DFT (r2SCAN) gives LiTe2F9 in P-1 a volume per atom of 13.8 Å³/atom. DFT (r2SCAN) gives Li2TaNbSe4 in P-6m2 a volume per atom of 18.1 Å³/atom. DFT (r2SCAN) predicts that Ti6Sn2ON in C2/m has a volume per atom of 14.8 Å³/atom. r2SCAN+rVV10 predicts that C30H28CuN8O6S2 in P-1 has a volume per atom of 10.1 Å³/atom. r2SCAN+rVV10 gives V4S9Br4 in P4/nmm a volume per atom of 24.6 Å³/atom. DFT (r2SCAN) gives Sc6AuAl3 in P21/m a volume per atom of 20.6 Å³/atom. r2SCAN+rVV10 gives Ba2GdAlTe5 in P-1 a volume per atom of 35.7 Å³/atom. DFT (r2SCAN) gives CaEu(OH)2I2 in Cm a volume per atom of 22.1 Å³/atom.